According to HSE06 hybrid DFT, As on O's site in α-quartz SiO2 in P3221 (in its lowest form at each charge) (remark: the spin is unsure; not checked against measurements) has a charge-state +1 relaxation volume, Fermi level pinned to the valence band edge of 15.9 Å^3, a relaxation volume for q = +1, E_F at the CBM of 32.7 Å^3, a gradient of formation energy against tensile biaxial strain, (001) plane, charge +1, p-type limit (E_F at VBM) of -43 meV/%, a strain derivative of the defect formation energy for uniaxial stress along [100] (tensile strain positive), charge state +1, E_F at the VBM, minimum over defect orientations of -90 meV/% and a maximum strain derivative of the defect formation energy over orientations, uniaxial tension along [100], charge state +1, Fermi level at the VBM of 21 meV/%.
According to r2SCAN+rVV10, a free-standing (111) slab of cubic (Fm-3m) ZrO2 with 2 cation layers (bare, held to its symmetry) (remark: not checked against measurements; keeps its phase only while its symmetry is held) has a mean QTAIM charge of the cations in cation plane 1 from the surface (top and bottom averaged) of 2.69 e.
At the rev-vdW-DF2 level, the decomposition of chemisorbed or physisorbed Al(CH3)3Cl to surface-bound Al(CH3)3 and Cl on Al/Rh-terminated RhAl(110) (remark: this method puts whole depositions too far uphill; a pose with a barely broken bond is lower) shows a reaction energy E_rxn, non-interacting separate adsorbates of -0.50 eV.
According to PBEsol on r2SCAN geometries, Mo-site Ni in molybdenum mononitride in Pnma (rich limits set by the pure elements or spontaneous vacancies, ignoring other compounds) (remark: not checked against measurements; the perfect host can distort, which makes this less sure) has a defect formation energy of dissolved Ni, Mo-rich chemical potentials, bulk Ni reference of 1.90 eV and a defect formation energy of dissolved Ni, N-rich chemical potentials, bulk Ni reference of 0.83 eV.
According to r2SCAN+rVV10, a dangling bond on a Si atom with two Si-Ge bonds and one Si-Si bond near the interface of a HfO2/SiO2 gate stack on Si0.75Ge0.25(001) pseudomorphically strained to Si (0.6 Å into the Si0.75Ge0.25 from interface 4, the lower (001) face of Si0.75Ge0.25 against SiO2, total charge 0, reaction: Si• + NH3 → Si-NH2 + H) (remark: one path at one site in one model; the bonds that change differ from those named; the released atom ends up bonded, not free; not checked against measurements) has a forward activation energy of 1.24 eV, an activation energy of the reverse reaction of 0.43 eV and an energy of the final state relative to the initial state of 0.81 eV.
At the RPBE//r2SCAN+rVV10 level, the reaction Hf(TMEDA)* + 4 F* → Hf vacancy + HfF4(TMEDA)(g) (TMEDA = tetramethylethylenediamine) at a top Hf atom (originally bonded to 5 F and 1 O) on amorphous HfO2 with 6.7 F per nm² (1.19 nm² cell) (remark: not checked against measurements; a state may be metastable; one patch of a glass that a learned potential made; the surface is metastable, as it has a lower form) shows an energy to desorb the etch product of 0.67 eV.
At the scalar-relativistic r2SCAN level, the H–Lu pair (neutral atoms, isolated) (lowest electronic state found, positive if the Lu end is positive) shows a permanent dipole moment (PDM) at R = 0.7 Å of 0.51 D, a permanent dipole moment (PDM) at R = 0.8 Å of 0.72 D, a permanent dipole moment (PDM) at R = 0.9 Å of 0.81 D, a permanent dipole moment (PDM) at R = 1 Å of 0.79 D, a permanent dipole moment (PDM) at R = 1.1 Å of 0.74 D and a permanent dipole moment (PDM) at R = 1.2 Å of 0.71 D.
At the transition-state theory on r2SCAN+rVV10 level, the reaction Mo(NtBu)2(NMe2)2 → Mo(NtBu)2(NMe2)* + NMe2* (Mo(NtBu)2(NMe2)2 = bis(tert-butylimido)bis(dimethylamido)molybdenum) at a full inhibitor layer of butylphosphonic acid (bound by BuPO3H2 → PC4H10O3* + ½ H2; 5.9 per nm²), less one molecule per cell, on clean Mo(110) surface (1.54 nm² cell, gas at 10 Pa) (remark: not checked against measurements; a surface atom is drawn up, over an unknown barrier; from a constrained structure, not a true saddle; its electronic state is in doubt; the final products' energy is unknown; the inhibitors move aside, over an unknown barrier; the reference layer relaxed to a lower form; the top may be a constrained point on the way into the layer; with estimated vibrations) shows a base-10 logarithm of the per-site net rate in s⁻¹ at 150 °C, assuming no competing reactions of -101.1, a base-10 logarithm of the per-site net rate in s⁻¹ at 250 °C, assuming no competing reactions of -83.0 and a base-10 logarithm of the per-site net rate in s⁻¹ at 350 °C, assuming no competing reactions of -70.6.